Computed values

Task: estimate the DFT (r2SCAN) result for a Ga atom (bonded to 5 O; to 4 O without the defect; 2.29 Å from the defect) at interstitial H (charge -1; as a hydroxyl; nearest metals Ga at 2.3 Å, Ga at 2.7 Å, Ga at 2.7 Å, Ga at 2.7 Å and In at 2.8 Å) in amorphous In-Ga oxide (In:Ga = 1:5) (remark: such values missed their lab check; a learned potential made the glass; metals trap two of the electrons, and in HSE06 such forms are almost never as stable as charge +1; includes a lasting rearrangement of the glass).
Answer: gallium-71 quadrupolar coupling C_Q 9.4 MHz and η (EFG) 0.75

Q: What does DFT (r2SCAN) give for Sb migration by the vacancy mechanism in RuAl (space group Pm-3m) (starting from Sb on Ru's site and a vacancy of Ru, whose lowest pair has Sb moved to Al's site) (remark: not checked against measurements; an upper bound; activation energies built on it missed their lab check)?
A: The migration energy for three-dimensional diffusion is 2.82 eV and the peak energy of the highest impurity–vacancy exchange step, measured from the most strongly bound impurity–vacancy pair is 1.97 eV.

Q: What does r2SCAN+rVV10 give for a bilayer of MoSiGeN4 (N-Si-N-Mo-N-Ge-N from the bottom) sliding from AbBcBbA BcCaCcB to AbBcBbA CaAbAaC stacking (stacking listed bottom to top, anions in uppercase) (remark: not checked against measurements)?
A: The sliding barrier (out of AbBcBbA BcCaCcB stacking) is 12.49 meV per unit cell and the peak interlayer shear stress (out of AbBcBbA CaAbAaC stacking) is 654 MPa.

Task: estimate the RPBE//r2SCAN+rVV10 result for the etch step F2(g) → F (on a further I) + F (on a further I), with none of the surface's bonds parted, and I-I formed (the first reaction of F2 near the Ge-Ge dimer bond of (*Ge)2(*GeI)GeI) on Ge(100)-(2×1):I with one I per dimer atom (periodic slab with a lateral area of 1.28 nm²) (remark: not checked against measurements).
Answer: relative energy of the product (separated reactants = 0) -1.76 eV